Calculated properties

crystal  space group  case  functional  remark  result  measured
6H-SiC  P63mc  -  HSE06  -  a-axis lattice constant 3.074 Å; cell length c 15.08 Å; crystallographic density Dx 3.238 g/cm³; average nearest-neighbour interatomic distance 1.882 Å  a = 3.073, c = 15.118 Å (6H), density 3.217 g/cm³ (6H, X-ray)
Zn6Se5Te  P-3m1  -  PBEsol  -  formation energy -0.37 eV atom⁻¹  -
MnP-type MoAs  -  -  MGGAC  -  D(E) averaged from about 0.2 eV below to about 0.2 eV above EF 0.510 states/eV per atom  -
AlAu3  I4/mcm  -  r²SCAN  doubtful: it includes the strain energy of another functional's geometry  formation energy -0.20 eV atom⁻¹  -
C8H8N4O2  P2_1/c  at p = 2 GPa  HSE06+D3  -  calculated Eg 5.56 eV  -
Cs2NiF5  P4/mmm  -  WC  doubtful: it includes the strain energy of another functional's geometry  formation energy -2.31 eV atom⁻¹  -
CrTiZr2S8  P-3m1  -  rev-vdW-DF2  -  D(E) averaged from about 0.4 eV below to about 0.4 eV above EF 0.328 states/eV per atom; spin polarisation near the Fermi level 46.42 %; maximum site-projected spin moment 2.480 μ_B  -
NbHf2Sb  P4/mmm  -  LDA  -  D(E) averaged from about 0.2 eV below to about 0.2 eV above EF 0.642 states/eV per atom; Fermi-surface average of vF 4.181 10⁵ m/s  -
TaBa3Se6  C2/m  -  TM  -  calculated Eg 0.00 eV  -
SrPdSb  P63/mmc  -  PBEsol  -  bulk modulus 60 GPa  -
In4GaSb2As3  Cm  -0.5% biaxial strain in the (100) plane  GAM  -  strain energy Es 0.489 meV atom⁻¹; average in-plane normal stress (+ tensile, − compressive) -0.419 GPa  -
CoRuBr6  C2/m  -  PET-OMat-S (machine-learned potential)  doubtful: it includes the strain energy of another functional's geometry  formation energy -0.36 eV atom⁻¹  -
WSSe  P-6m2  (0001) biaxial strain, ε∥ = +1%, ε⊥ = 0  GFN1-xTB (tight binding)  doubtful: it relaxed to a cell whose proportions differ from the given one's by over 8%  direction-averaged hole mass mh (harmonic mean) 1.152 m₀; strain energy Es 2.442 meV atom⁻¹; average in-plane normal stress (+ tensile, − compressive) 2.148 GPa  -
NiTaTi2  P4/mmm  -  MS1  doubtful: it includes the strain energy of another functional's geometry  formation energy -0.18 eV atom⁻¹  -
TiScCaBaO6  F-43m  -  PBEsol+U  -  atomic volume 13.0 Å^3/atom  -
Al2W  P6_422  at p = 6 GPa  WC  -  D(E) averaged from about 0.2 eV below to about 0.2 eV above EF 0.721 states/eV per atom  -
TiTaRe3  Fmm2  at 10 GPa  AM05  -  D(E) averaged from about 0.2 eV below to about 0.2 eV above EF 0.607 states/eV per atom  -
NiMnS2  P-4m2  -  r²SCAN+rVV10  -  D(E) averaged from about 0.2 eV below to about 0.2 eV above EF 0.480 states/eV per atom; Fermi-surface average of vF 3.379 10⁵ m/s  -
YInCO  P63mc  -  PBEsol  without LO-TO splitting  top zone-centre optical mode 561 cm^-1  -
Al2PtRh2IrMn2  I-4  -  HSEsol  -  calculated Eg 0.00 eV  -
GaAlZn8  C2/m  (001) in-plane biaxial strain of -1.5%  r²SCAN+D4  -  D(E) averaged from about 0.2 eV below to about 0.2 eV above EF 0.283 states/eV per atom; average in-plane normal stress (+ tensile, − compressive) -1.345 GPa  -
MoTa3N2  P-3m1  12% unlike-species pairs, P-3m1 ordering  r²SCAN  -  atomic volume 13.1 Å^3/atom  -
CrMo2N  P6_3/mmc  -  r²SCAN  -  total magnetic moment per atom 0.66 μB/atom  -
SnCoCl6  R-3  -  r²SCAN  -  total magnetic moment per atom 0.38 μB/atom  -